DFT results

1. Ba4Sr7GaSb9 [Iba2, no. 45]: HSE calculated minimum direct band gap 1.37 eV
2. ZnBeO2 [I-42d, no. 122]: r²SCAN density 4.93 g/cm3, decomposition energy (negative if stable) 43 meV/atom, cohesive energy per atom 5.00 eV per atom